{"formula": "a-In–Ga–Zn–O with cation ratio In:Ga:Zn = 4:1:1", "case": "In atom (bonded to 6 O; to 5 O without the defect; 1.99 Å from the defect) at an O vacancy (charge +2; the missing O was bonded to 2 In and 1 Ga; nearest metals In at 2.0 Å, Ga at 2.1 Å, In at 2.7 Å, Zn at 3.1 Å and Ga at 3.1 Å)", "xc": "DFT-r2SCAN", "remark": "not checked against measurements; a learned potential made the glass; without the cell's charged background, about 0.2 eV higher per unit of positive charge; with the core hole its sign may differ", "In 1s XPS binding energy shift (initial-state approximation) referenced to the mean of all In sites in the defect-free film [eV]": 0.74, "initial-state contribution to the In 1s binding energy shift, referenced to the same atom with no defect present [eV]": 0.33}
{"formula": "otherwise H-covered Ge(110)", "case": "reaction I* + H* → HI(g) (recombinative desorption) at two bonded surface atoms (Ge-I and Ge-H), 1.36 nm² cell", "xc": "transition-state theory on HSE06-D3(BJ)//r²SCAN+rVV10", "remark": "r2SCAN+rVV10 missed its lab check on barriers; the products lie above the transition state", "log₁₀ of the first-order rate constant for barrier crossing at 300 °C, in s⁻¹": -3.9, "log₁₀ of the first-order rate constant for barrier crossing at 400 °C, in s⁻¹": -1.3, "log₁₀ of the first-order rate constant for barrier crossing at 500 °C, in s⁻¹": 0.6}
{"formula": "Si32P4O74 model of phosphosilicate glass with one phosphorus atom per eight silicon atoms", "case": "reaction P=O + H2 → P(H)-OH of one molecule with one P=O bond, at one 1.45 Å bond picked for a low transition state, with the attacked P bonded to 4 O, and the double bond's O to 1 P, in the product", "xc": "r²SCAN+rVV10", "remark": "the glass is a bond-switching model", "P–O distance for the attacked P and the double-bonded O [Å]": 1.58, "distance between the attacked P and the attacking H of the molecule [Å]": 1.39, "distance d(H–H) between the molecule's attacking atom and the atom being transferred [Å]": 3.30, "d(O_double bond–H_transferred) [Å]": 0.99}
{"formula": "4H-SiC", "case": "nitrogen substitutional on carbon complexed with an oxygen substitutional on carbon, C(h)–C(h) pair, M = 0 μB (q = +3), M = 1 μB (q = +2)", "xc": "DD-r²SCAN", "remark": "the pair isn't bound at some charges", "generalised configuration coordinate offset ΔQ between the +3 and +2 charge states [amu^½ Å]": 3.10, "largest shift in atomic position between the relaxed +3 and +2 charge states [Å]": 0.61}
{"formula": "bixbyite In2O3", "sg": "Ia-3", "case": "Mg on In's site next to Zr on In's site, charge 0, on the In site with 6 O at 2.18 Å and the In site with 6 O at 2.13 to 2.23 Å, atom: Mg with 6 O at 2.11 to 2.23 Å, part of the defect", "xc": "r²SCAN ΔSCF", "remark": "such values missed their lab check, which had only other elements; the frozen core may make Mg's shifts 10 to 20% too large", "ΔEB(Mg 2p) relative to Mg_In (q = -1) [eV]": 0.50, "initial-state contribution to the Mg 2p core-level shift relative to substitutional Mg on the In site in charge state -1 [eV]": 0.49, "core-hole screening contribution to the Mg 2p binding-energy shift with respect to substitutional Mg_In with charge -1 [eV]": 0.01}
{"formula": "Ti/Al(111) (single adatom, B step, triangular microfacet)", "xc": "transition-state theory on r²SCAN+rVV10", "remark": "this method missed its lab check on barriers; the adatom is metastable, as it's lower once it enters or rearranges the surface; functionals disagree on its spin; the prefactor is assumed, and may be tenfold off", "hop frequency per pathway along the bottom of the step at 25 °C [s⁻¹]": 2.2e+08, "hop frequency per pathway along the bottom of the step at 100 °C [s⁻¹]": 1.5e+09, "hop frequency per pathway along the bottom of the step at 250 °C [s⁻¹]": 1.3e+10, "hop frequency per pathway along the bottom of the step at 400 °C [s⁻¹]": 4.3e+10}
{"formula": "second transition state in the aqueous cleavage of the Si-O bond of Si-OH at a corner of the cube Si8O12, whose other corners bear H (a cluster model of SiO2) by F⁻", "case": "3 further explicit waters, etchant at 1 mol/L, associative path; at this point: Si-O breaks", "xc": "ωB97M-V/SMD//B3LYP-D4", "WBI of the Si–O bond to the leaving group": 0.12, "intrinsic atomic orbital (IAO) charge on the Si center [e]": 1.99, "IAO charge on the leaving O [e]": -0.92}
{"formula": "Si(CH3)2(NH2)-NHSiH3 + OH⁻ + N(CH3)4⁺ reaction (aqueous, Si-N cleavage, SiCN cluster model)", "case": "3 additional explicit water molecules, 1 M preassociated etchant, associative pathway", "xc": "r²SCAN-D4/SMD//B3LYP-D4", "remark": "this method missed its lab check; ωB97M-V's Si-N barriers are far below those from measured etch rates", "Gibbs free energy barrier at 25 °C (largest rise from the reactants or any preceding minimum) [kJ mol⁻¹]": 74.0, "per-bond log10 TST rate (rate in s⁻¹) for 1 M preassociated etchant at T = 25 °C": -0.2}